Compound & Space group & System & Functional & Remark & Result \\
\hline
isolated system of one neutral argon atom and one neutral mercury atom & - & lowest electronic state found, interaction energy divided by the bare nuclear Coulomb repulsion & scalar-relativistic r2SCAN & not checked against measurements & ratio of the interatomic potential to the unscreened nuclear Coulomb repulsion at 0.3 Å 0.121; ratio of the interatomic potential to the unscreened nuclear Coulomb repulsion at 0.35 Å 0.0949; ratio of the interatomic potential to the unscreened nuclear Coulomb repulsion at 0.4 Å 0.0753; ratio of the interatomic potential to the unscreened nuclear Coulomb repulsion at 0.45 Å 0.0601; ratio of the interatomic potential to the unscreened nuclear Coulomb repulsion at 0.5 Å 0.0486; ratio of the interatomic potential to the unscreened nuclear Coulomb repulsion at 0.6 Å 0.0331 \\
Mo(110) (clean surface) & - & bis(cyclopentadienyl)dihydridomolybdenum adsorbed on a full inhibitor layer of (dimethylamino)trimethylsilane (bound by SiMe3(NMe2) → SiC5H14N* + ½ H2; 2.0 per nm²), 1.54 nm² surface unit cell & r2SCAN+rVV10 & it binds more strongly between the inhibitors & shortest Mo–H distance between the molecule and an inhibitor (Mo in the molecule, H in the inhibitor) 3.17 Å; height of the precursor Mo atom above the topmost heavy atom of the undisturbed layer 2.3 Å; net molecular charge in the adsorbed state (Bader partitioning) 0.01 e \\
shorted metal-ferroelectric-metal structure of Pca2_1 Hf₀.₅Zr₀.₅O₂(001) with W(110) as top and bottom electrodes & - & 8 cation planes thick, ordered alloy, bcc W strained to fit the film, abrupt single-domain model, polarization counted from cubic fluorite, with 1/6 O removed for each outermost cation at its top interface, polarized away from the top interface & LDA on r2SCAN+rVV10 geometries & not checked against measurements; includes any change in the interface's reconstruction & uncorrected ΔE_red (stoichiometric → reduced interface, vs. O₂ at 0 K) 4.59 eV per O removed \\
bcc W(110) / C54 TiSi2(001) junction & - & stack given bottom-up, 11 surface cells matched to 4, strains of up to 1.7%, close-packed rows twisted 12° from one crystal to the next, shortest axis a, longest axis c & PBEsol + Landauer transport & the same calculation in r2SCAN missed its lab check on sharp joins of pure metals; an idealized interface & AR 1.95 fΩ m²; ⟨R⟩ for electrons impinging from the bottom W lead 67.0 %; mean electron reflection probability for incidence from the upper TiSi₂ 45.5 %; Landauer–Büttiker conductance per unit area 0.2891 ×10¹⁵ S/m² \\
low-density a-InGaZnO₄ (ρ = 5.53 g/cm³) & - & O atom (bonded to 1 Ga and 2 Zn; 3.46 Å from the defect) at an O vacancy (charge 0; the missing O was bonded to 1 In, 1 Ga and 2 Zn; nearest metals Ga at 1.6 Å, Zn at 1.8 Å, In at 2.2 Å, Zn at 2.6 Å and Ga at 3.5 Å) & LAK on r2SCAN geometries & such values missed their lab check; a learned potential made the glass & ¹⁷O quadrupolar coupling constant C_Q 4.37 MHz \\
(SH)_Se defect in isolated 1L 1T-PtSe₂ & - & - & dielectric-dependent range-separated hybrid r2SCAN & - & maximum stable defect charge q_max 1 e; lowest thermodynamically stable charge state -1 e \\
hafnium oxide & Pca2₁ & Hf-site Ti (Ti_Hf), spin-polarized, total moment 2 μB at charge state +2 and 1 μB at charge state +1 & HSE06 + one-dimensional multiphonon theory & the same atoms are lower as another defect; such values missed their lab check badly, and real capture can be far faster & hole capture cross-section σ_p at 300 K via direct multiphonon emission, defect charge q = +1 before capture 4.5e-18 cm²; hole capture cross-section σ_p at 150 K via direct multiphonon emission, defect charge q = +1 before capture 1.3e-19 cm²; hole capture cross-section σ_p at 450 K via direct multiphonon emission, defect charge q = +1 before capture 2.3e-17 cm²; hole capture coefficient C_p at 300 K by direct multiphonon capture, initial charge state +1 2.8e-11 cm³/s; apparent activation energy E_σ for hole capture at charge +1, from the cross-section near 300 K 0.12 eV \\
AlSb & F-43m & Sn on Sb's site, charge -1, no free-carrier scattering, 1e20 defects/cm³ & PBEsol (partly with r2SCAN force constants) + T-matrix and Boltzmann transport & the same calculation in r2SCAN missed its lab check on dopants that give free carriers; the defect's scattering is probably a little low; the change in the bonds probably reaches beyond the atoms calculated & average inverse relaxation time for phonon-defect scattering at 0.5 THz (force-constant change ΔK only) 0.0079 ns⁻¹; average inverse relaxation time for phonon-defect scattering at 1 THz (force-constant change ΔK only) 0.16 ns⁻¹; average inverse relaxation time for phonon-defect scattering at 1.5 THz (force-constant change ΔK only) 8.0 ns⁻¹; average inverse relaxation time for phonon-defect scattering at 2 THz (force-constant change ΔK only) 21 ns⁻¹; average inverse relaxation time for phonon-defect scattering at 3 THz (force-constant change ΔK only) 4.9 ns⁻¹ \\
one Mo atom on suspended single-layer 1H-WS₂ with a vacancy cluster of one W plus its six nearest-neighbour S atoms & - & - & rev-vdW-DF2 on r2SCAN+rVV10 geometries & the same calculation in r2SCAN+rVV10 missed its lab check; the empty opening is metastable & adsorption energy at the most stable site, relative to the isolated atom (positive = bound) 7.64 eV; saddle-point energy for permeation relative to the free atom -7.23 eV; energy at the global minimum site vs. adatom on the pristine sheet -6.66 eV; energy at the top of the pass-through path measured from the adatom state on the pristine monolayer -6.25 eV \\
Cu(111): N₂* → 2 N* & - & - & r2SCAN+rVV10//rev-vdW-DF2 & not checked against measurements & reaction energy E_rxn, non-interacting separate adsorbates 2.29 eV \\
bare W(110) & - & Cl atom (in Cl3W; bonded to W, and to 2 W of the surface) of reacted WCl5 (split into Cl3W (on W) and 2 × Cl (on W)), coverage 0.88 per nm² & RPBE ΔSCF on r2SCAN+rVV10 geometries & not checked against measurements; other products may be lower & Cl 2p3/2 BE shift (after adding the work function of the surface without adsorbates, reference: Cl attached to H in HCl vapor) -3.15 eV \\
amorphous Al2O3 with 7.2 OH per nm² & - & reaction CH3S* + H* → MeSH at a full inhibitor layer of methanethiol (bound by MeSH + OH* → CH3S* + H2O; 4.5 per nm²), 1.11 nm² cell & ωB97M-V//r2SCAN+rVV10 & r2SCAN+rVV10 missed its lab check on layers' densities and losses; an unconfirmed saddle; one patch of a glass that a learned potential made; the slab has a lower form & kinetic barrier 1.07 eV \\
Si-terminated IrSi(011) with an adsorbed P atom (axes b < a < c) & - & - & rev-vdW-DF2 & - & smallest bond length between P of the adsorbate and Si of the surface 2.25 Å; smallest bond length between P of the adsorbate and Ir of the surface 2.49 Å \\
CuAu-ordered Ga₀.₅Al₀.₅As & - & Ga-site Hf (Hf_Ga), chemically ordered alloy & r2SCAN with HSE06 band edges & such peaks were too low in GaN; this method missed its lab check on levels & photoluminescence peak energy for radiative recombination of a valence-band hole with the defect in charge state 0 1.35 eV \\
tetragonal tin monophosphide & - & - & r2SCAN + SOC + Boltzmann transport & the same calculation in r2SCAN missed its lab check & electron-phonon resistivity at 673 K along [100] 14.7 uOhm cm; phonon-limited electrical resistivity along c at 673 K 113 uOhm cm; phonon-limited electrical resistivity at 673 K, averaged over directions 20.7 uOhm cm \\
bare Si(100) p(2×2) surface with tilted dimers & - & N atom (bonded to 3 H, and to Si of the surface) of intact adsorbed NH3, adsorbed at an areal density of 0.85/nm² & r2SCAN+rVV10 & - & d(N–H) 1.02 Å; adsorbate–surface N–Si bond length 1.95 Å; Δz above the uppermost heavy atom of the adsorbate-free surface 1.2 Å \\
bare Ru(0001) & - & H2 adsorbed on a full inhibitor layer of bis(dimethylamino)dimethylsilane (bound by SiMe2(NMe2)2 → SiC6H17N2* + ½ H2; 1.9 per nm²), 1.57 nm² cell & r2SCAN+rVV10 & the reference surface relaxed to a lower form & d(H_ads–Ru_surf), shortest 3.17 Å; net molecular charge in the adsorbed state (Bader partitioning) -0.03 e \\
ordered Mg₀.₇₅Cd₀.₂₅Te & P-43m & Cd-site Mn (Mn_Cd), ordered alloy, under the most favorable growth conditions for the defect, Δμ_Mn = -0.23 eV and Δμ_Cd = 0 eV relative to the elemental phases & r2SCAN+rVV10 with HSE06 band edges & not converged with the cell's size; not checked against measurements & E_f(q = +1, E_F = E_VBM) 0.13 eV \\
β-Ga2O3 (C2/m) with In on 4.17% of the Ga sites (1.6×10²¹ cm⁻³) & - & periodic array of neutral dopants, site beside 6 O, at the undoped r2SCAN lattice, site symmetry m, no spin-orbit coupling & HSE06 on r2SCAN geometries & not checked against measurements & v_doped/v_undoped (conduction band velocity, supercell folding corrected, at the filling level for one electron per dopant) 1; spectral weight retained by the unfolded CB at the energy that one electron per dopant would fill it to 99 %; indium admixture in the conduction band at the level reached if each dopant gave one electron 2.9 %; replaced-atom character of the undoped conduction band at the energy corresponding to a filling of one electron per dopant 2.1 % \\
wurtzite CdS & P63mc & W on Cd's site & DD-RSH-CAM & - & r_min(W–S), charge state q = +4 2.20 Å; W displacement from the ideal lattice site, charge state +4 0.02 Å; r_min(W–S), charge state q = +3 2.24 Å; W displacement from the ideal lattice site, charge state +3 0.02 Å; r_min(W–S), charge state q = +2 2.32 Å; W displacement from the ideal lattice site, charge state +2 0.02 Å \\
fcc cobalt & - & substitutional Pd atom (Pd_Co) & DFT (PBEsol) & the same calculation in RPBE missed its lab check & Ω_rel 4.8 Å^3; slope of the defect formation energy versus biaxial strain in the (111) plane (tensile positive) -104 meV/%; dE_f/dε (uniaxial stress ∥ [100], tensile ε > 0) -19 meV/% \\
P42/nmc-phase Hf₀.₇₅Zr₀.₂₅O₂ with 1.56% O-site vacancies left uncompensated & - & zero stress, one Hf₂₄Zr₈O₆₃ special quasirandom structure (SQS) & r2SCAN+rVV10 & - & effective coordination number around Hf 6.6; mean interatomic distance from Hf to its bonded neighbors 2.138 Å; effective coordination number around Zr 6.5; mean interatomic distance from Zr to its bonded neighbors 2.158 Å; effective coordination number around O 3.3; mean interatomic distance from O to its bonded neighbors 2.143 Å \\
the reaction Al(Me-amd)(CH3)2* → Al(CH3)2* + Me-amd* on Al/Rh-terminated RhAl(110) & - & Me-amd: N,N'-dimethylacetamidinate & harmonic transition-state theory on RPBE//rev-vdW-DF2 & only an estimate, as no saddle converged & log10 of the site-normalized backward rate constant in s⁻¹ at unit coverages, 300 °C 8.9; log10 of the fraction of gas-phase collisions with the surface that lead to reaction at 300 °C -12.4 \\
the reaction BH2OC(CH3)(CHC(CH3)(O))* → BHOC(CH3)(CHC(CH3)(O))* + H* on Ir(111) & - & - & harmonic transition-state theory on RPBE//rev-vdW-DF2 & the barrier may be far too high, as the path may not begin at the reactant's lowest pose; an earlier saddle may be higher & log10 of the forward rate constant in s⁻¹ at 200 °C 10.5; log10 of the forward rate constant in s⁻¹ at 300 °C 11.0; log10 of the forward rate constant in s⁻¹ at 400 °C 11.3; log10 of the site-normalized backward rate constant in s⁻¹ at unit coverages, 300 °C 9.8; log10 of the fraction of gas-phase collisions with the surface that lead to reaction at 300 °C -6.6 \\